{"compound": "PbF3", "space_group": "R-3", "method": "DFT-r2SCAN", "magnetization M [Bohr magnetons per atom]": 0.00}
{"compound": "YPbH2", "space_group": "#194", "method": "DFT-r2SCAN", "E_f [eV per atom]": -0.49}